Calculated properties

Compound & Symmetry & Case & Theory & Remark & Result \\
\hline
TiSn3O8 & Immm & Ti vacancy & r2SCAN with HSE06 band edges & further charges may be stable & number of unpaired spins in charge state +2 0.00; number of unpaired spins in charge state +1 1; number of unpaired spins in charge state 0 0.00; number of unpaired spins in charge state -3 1; number of unpaired spins in charge state -4 0.00 \\
Pt₃Rb₂S₄ & Fmmm & Cr-on-Pt substitution, 8e site (0.25, 0.25, 0) & r2SCAN+rVV10 with HSE06 band edges & further charges may be stable & number of unpaired spins in charge state +1 3; number of unpaired spins in charge state 0 4 \\
PN₂H & P2₁2₁2₁ & (001) slab, N termination above H & r2SCAN & - & unoccupied surface-state position below the conduction band edge 0.67 eV; tensile surface stress τ averaged over in-plane directions -0.2 N/m \\
Nb₃LiO₈ & P2₁/c & (101) slab, 4 O termination above 4 O and LiNb₃ & r2SCAN & - & energy of filled surface states above the top of the valence band 0.49 eV; unoccupied surface-state position below the conduction band edge 0.25 eV; tensile surface stress τ averaged over in-plane directions -0.8 N/m \\
MnCs₃F₇ & P4/mbm & (100) slab, Cs termination above F & r2SCAN+U & - & surface energy per unit area 0.18 J/m^2 \\
MnBiO₃ & C2/c & - & r2SCAN & - & formation energy per atom -1.68 eV/atom \\
BiMg2O2(PO4) & Cmcm & (110) surface, ending in MgO over 2 O, from the bulk band edges & r2SCAN & - & conduction band minimum below the vacuum level 2.51 eV \\
Sc₀.₇₃₃Hf₀.₂₆₇Ru & Pm3̄m & random substitutional alloy & r2SCAN & - & mixing enthalpy -29.0 meV/atom; regular-solution interaction parameter -0.296 eV per shared site; density 9.19 g/cm³; deviation from Vegard's law, (V − V_Vegard)/V_Vegard -0.1 % \\